DFT results

At the PBEsol ΔSCF on r2SCAN+rVV10 geometries level, a surface W atom (bonded to H and 10 W, and to Si of the adsorbate; level with the adsorbate-free surface's top heavy atom; one of 2 alike) beside reacted SiH3(NiPr2) (split into C6H16NSi (on W) and H (on W)) on bare (110)-oriented tungsten surface (adsorption density 0.88 nm⁻²) (remark: its lab check passed, but had no case like this; other products may be lower) shows a W 4f7/2 binding energy (referenced to the Fermi level, calibrated to one measured line) of 31.07 eV and a W 4f7/2 chemical shift referenced to the substrate's own W 4f7/2 line of -0.33 eV.